[DFT (r2SCAN)] Zn2BeO3 (space group Cmc21), (110) surface: surface energy per unit area = 1.26 J/m2
[r2SCAN+rVV10] Sc2Ti5Ge2N10 (space group P-3m1): shear modulus of elasticity = 118 GPa, E = 286 GPa
[r2SCAN+rVV10, from the optical spectrum] La2MgNS2 (space group P-3m1): Drude plasma energy ħω_p = 3.06 eV
[DFT (r2SCAN)] AuVO3 (space group Imma): magnetic moment = 0.00 μB/atom
[DFT (r2SCAN)] CsRb2Ta3O6(BO3)2 (space group Amm2): crystal density = 6.50 g/cm^3, energy relative to competing phases = 15 meV/atom, cohesive energy of the solid = 6.45 eV atom⁻¹
[DFT (r2SCAN)] Sc2CuGa8 (space group P4/mmm): shear modulus of elasticity = 37 GPa, E = 97 GPa
[DFT (r2SCAN)] Hf2MoC3 (space group P-3m1): magnetic moment = 0.00 μB/atom
[DFT (r2SCAN)] Pb2GeO6 (space group P321), (10-11) surface: surface energy per unit area = 1.04 J/m2